DFT results

At the r2SCAN with half a core hole level, an O atom (neighbours Ga at 1.93 Å (which has 4 O), Ga at 2.00 Å (6 O), In at 2.23 Å (5 O), In at 2.55 Å (5 O); 2.48 Å from the defect) at an O vacancy (charge 0; the missing O was bonded to 1 In, 1 Ga and 2 Zn; nearest metals Zn at 1.8 Å, Ga at 1.9 Å, In at 2.0 Å, Zn at 2.5 Å and Zn at 3.7 Å) in InGaZnO₄ quenched into the amorphous state at 270 K ps⁻¹ (remark: such values missed their lab check; a learned potential made the glass) shows an O K-edge XANES onset shift (same atom, with defect minus without) of -0.78 eV and an O K-edge XAS centroid shift vs. the same atom in the defect-free structure of -0.58 eV.